Calculated properties

At the PBEsol (partly with r2SCAN force constants) + T-matrix level, iron at an interstitial site (Fe_i) in cubic BAs (F-43m) (uncharged, 2 unpaired e⁻) (remark: not checked against measurements; leaves out scattering by the defect's spin or reorientation; from a small supercell, whose images affect the defect strongly) shows a frequency of the lowest phonon-scattering resonance, sharp or broad, determined from scattering phase shifts of 6.1 THz.
At the PBEsol (partly with r2SCAN force constants) + T-matrix level, phosphorus substituting for carbon (PC) in 4H-SiC (4H, C(k) site, q = +1) (remark: not checked against measurements; the defect's scattering is probably a little low; a charged defect's resonance can depend on the cell's size) shows a frequency of the lowest phonon-scattering resonance, sharp or broad, determined from scattering phase shifts of 6.9 THz.
According to PBEsol (partly with r2SCAN force constants) + T-matrix, tin substituting for gallium (SnGa) in hexagonal GaN (charge state +1) (remark: not checked against measurements; the defect's scattering is probably a little low; a charged defect's resonance can depend on the cell's size) has a frequency of the lowest phonon-scattering resonance, sharp or broad, determined from scattering phase shifts of 3.9 THz.
At the r2SCAN + T-matrix level, scandium substituting for indium (ScIn) in ZB InAs (electrically neutral) (remark: not checked against measurements; the host's gap nearly or wholly closes in this functional) shows a frequency of the lowest phonon-scattering resonance, sharp or broad, determined from scattering phase shifts of 2.3 THz.
At the r2SCAN + T-matrix level, carbon substituting for aluminum (CAl) in α-Al2O3 (neutral charge state, spin S = 1/2, off-site relaxation of carbon) (remark: not checked against measurements; leaves out scattering by the defect's spin or reorientation) shows a frequency of the lowest phonon-scattering resonance, sharp or broad, determined from scattering phase shifts of 8.7 THz.
At the HSE06 (partly with r2SCAN force constants) + T-matrix level, gadolinium substituting for zinc (GdZn) in rhombohedral GaInZnO4 (R3m) (ordered structure, +1 charge state) (remark: not checked against measurements; the defect's scattering is probably a little low; a charged defect's resonance can depend on the cell's size; the real, disordered material conducts heat much less well) shows a frequency of the lowest phonon-scattering resonance, sharp or broad, determined from scattering phase shifts of 2.3 THz.
At the r2SCAN + T-matrix level, titanium substituting for tin (TiSn) in rutile SnO2 (electrically neutral) (remark: not checked against measurements) shows a frequency of the lowest phonon-scattering resonance, sharp or broad, determined from scattering phase shifts of 7.6 THz.
At the HSE06 (partly with r2SCAN force constants) + T-matrix level, zinc substituting for gallium (ZnGa) in β-Ga2O3 (tetrahedral gallium position, defect charge -1) (remark: not checked against measurements; the defect's scattering is probably a little low; a charged defect's resonance can depend on the cell's size) shows a frequency of the lowest phonon-scattering resonance, sharp or broad, determined from scattering phase shifts of 6.1 THz.